First-principles data

short-circuited Cr(110)/Hf₀.₅Zr₀.₅O₂(001)/Cr(110) capacitor with a polar Pca2_1 film, 8 cation planes thick, ordered alloy, bcc Cr strained to fit the film, abrupt single-domain model, polarization counted from cubic fluorite by r2SCAN+rVV10 (remark: not checked against measurements; the electrode is strained by up to 5.4%) => out-of-plane zero-field polarization of the structure at the film center, relative to cubic fluorite 57.1 μC/cm², dielectric displacement at the film centre 57.9 μC/cm², out-of-plane strain εzz in the middle of the film (vs. bulk at the same in-plane lattice constants) -0.3 %
short-circuited Ru(0001)/Hf₀.₅Zr₀.₅O₂(111)/Ru(0001) capacitor with a polar Pca2_1 film, 6 cation planes thick, ordered alloy, hcp Ru strained to fit the film, abrupt single-domain model, polarization counted from cubic fluorite, with Sn in place of all the outermost cations at its top interface, polarized away from the top interface by r2SCAN+rVV10 (remark: not checked against measurements; the film became distorted at an interface) => out-of-plane zero-field polarization of the structure at the film center, relative to cubic fluorite 24.7 μC/cm², dielectric displacement at the film centre 23.5 μC/cm², out-of-plane strain εzz in the middle of the film (vs. bulk at the same in-plane lattice constants) 0.1 %, mean out-of-plane polar cation–anion displacement δz in the bulk crystal 0.17 angstrom
a shorted capacitor of wurtzite AlN (0001) between Ti-ended TiN(111) electrodes, 8 cation planes thick, rock-salt TiN strained to fit the film, abrupt single-domain model, with 1 N added for each outermost cation at its top interface, polarized away from the top interface by r2SCAN+rVV10 (remark: not checked against measurements; an electrode reconstructed) => zero-field out-of-plane polarisation of the structure at the film centre, referenced to the layered hexagonal structure 131.7 μC/cm², dielectric displacement at the film centre 128.8 μC/cm², out-of-plane strain εzz in the middle of the film (vs. bulk at the same in-plane lattice constants) -0.3 %
(0001)-oriented wurtzite-type Al₀.₇₅Y₀.₂₅N between Hf(0001) electrodes at zero bias, 8 cation planes thick, ordered alloy with zigzag chains of the rarer cation, hcp Hf strained to fit the film, single domain by r2SCAN+rVV10 (remark: not checked against measurements; the electrode is strained by up to 5.0%; an interface reacted) => zero-field out-of-plane polarisation of the structure at the film centre, referenced to the layered hexagonal structure 116.8 μC/cm², dielectric displacement at the film centre 118.3 μC/cm², out-of-plane strain εzz in the middle of the film (vs. bulk at the same in-plane lattice constants) 0.1 %
a shorted capacitor of wurtzite AlN (0001) between TiC(110) electrodes, 8 cation planes thick, rock-salt TiC strained to fit the film, single domain by r2SCAN+rVV10 (remark: not checked against measurements; an electrode reconstructed; an interface reacted) => zero-field out-of-plane polarisation of the structure at the film centre, referenced to the layered hexagonal structure 133.9 μC/cm², dielectric displacement at the film centre 132.9 μC/cm², out-of-plane strain εzz in the middle of the film (vs. bulk at the same in-plane lattice constants) -0.1 %